Calculated properties

Calculations on an additional S atom in a-TiSi (in one cell, at the highest saddle of the easiest endless path, with nearby atoms Ti 2.16, Si 2.33, Ti 2.42, Si 2.43, Ti 2.45 Å away, without zero-point energy) with RPBE on rescaled r²SCAN geometries (remark: not checked against measurements; a site's energy may be too low, if the glass itself settled; a most stable site has a host atom moved to another place, and a lower one may have been missed; for H in metallic glasses such barriers are mostly above the measured ones; a learned potential made the glass) yield an activation energy for diffusion of 2.48 eV.

Calculations on an additional F atom in a-Ti47N33O20 (in one cell, at the highest saddle of the easiest endless path, with nearby atoms Ti 2.01, Ti 2.16, O 2.28, Ti 2.42, Ti 2.47 Å away, without zero-point energy) with PBEsol on rescaled r²SCAN geometries (remark: not checked against measurements; the glass itself settled at a saddle, which makes this unsure; a cell of the glass isn't fully settled; the settled glass's own saddles weren't calculated, which makes the barrier unsure; a most stable site has a host atom moved to another place, and a lower one may have been missed; for H in metallic glasses such barriers are mostly above the measured ones; a learned potential made the glass) yield an activation energy for diffusion of 2.71 eV.

With RPBE on rescaled r²SCAN geometries, we obtain for an additional F atom in a-TiN (in one cell, at the highest saddle of the easiest endless path, with nearby atoms Ti 2.03, Ti 2.03, Ti 2.09, N 2.23 Å away, without zero-point energy) (remark: not checked against measurements; the glass itself settled at a site, which makes this unsure; a most stable site has a host atom moved to another place, and a lower one may have been missed; for H in metallic glasses such barriers are mostly above the measured ones; a learned potential made the glass) an activation energy for diffusion of 3.11 eV.

With r2SCAN meta-GGA, we obtain for an additional O atom in a-Ni55W45 (in one cell, at the highest saddle of the easiest endless path, with nearby atoms Ni 1.85, W 2.01, W 2.10, W 2.25 Å away, without zero-point energy) (remark: not checked against measurements; the glass itself settled at a site, which makes this unsure; a cell of the glass isn't fully settled; the settled glass's own saddles weren't calculated, which makes the barrier unsure; a most stable site has a host atom moved to another place, and a lower one may have been missed; for H in metallic glasses such barriers are mostly above the measured ones; a learned potential made the glass) an activation energy for diffusion of 2.12 eV.